Computed values

[HSE06 hybrid DFT] wurtzite zinc oxide, complex formed by Cu on the Zn site and a Zn vacancy defect, charge -1, spin 1, about Cs symmetry, nucleus: Zn with 4 O at 1.94 to 1.99 Å, 3.21 Å from the atom with the most spin, mean of 2 alike (remark: the isotropic part lacks core polarization): zinc-67 hyperfine interaction along the principal axis of weakest coupling = -4.33 MHz, principal component of A(⁶⁷Zn) with the second-largest absolute value = -5.34 MHz, largest-magnitude principal value of the ⁶⁷Zn hyperfine tensor = -6.51 MHz
[HSE06 hybrid DFT] InGaZnO4 (IGZO) (P2/m), complex formed by Si on the Ga site and a Zn vacancy defect, Ga and Zn ordered in rows, charge 0, spin 1/2, about C1 symmetry, nucleus: Zn with 4 O at 1.97 to 1.99 Å, 1.99 Å from the atom with the most spin (remark: this charge is never the stable one; the isotropic part lacks core polarization): zinc-67 hyperfine interaction along the principal axis of weakest coupling = -14.5 MHz, principal component of A(⁶⁷Zn) with the second-largest absolute value = -14.8 MHz, largest-magnitude principal value of the ⁶⁷Zn hyperfine tensor = -18.0 MHz